Calculated properties

Calculations on Fe on Si's site in alpha-quartz SiO2 (space group P3221) (charge 0, spin 2, about C2 symmetry, nucleus: O with 1 Si at 1.62 Å and 1 Fe at 1.76 Å, 1.76 Å from the atom with the most spin, mean of 2 alike) with HSE06 yield a principal ¹⁷O hyperfine value (smallest in size) of -9.03 MHz, a principal ¹⁷O hyperfine value (middle in size) of -15.9 MHz, a principal ¹⁷O hyperfine value (largest in size) of -24.0 MHz and a core-polarization part of the isotropic ¹⁷O hyperfine coupling of 4.14 MHz.